DFT results

Task: estimate the r2SCAN+rVV10 result for the reaction O-AlEt2* + O3 → O-AlEt(CH2CH2-OOOH)* (oxidant's insertion; following O-H* + AlEt3 → O-AlEt2* + C2H6; the grafted Al is bonded to one O and one OH of the surface) on hydroxyl-covered α-Al₂O₃(0001) surface bearing 15.3 bridging OH groups nm⁻² (1.37 nm² cell).
Answer: length of the new C-O bond in the product 1.46 Å and length of the new H-O bond in the product 0.97 Å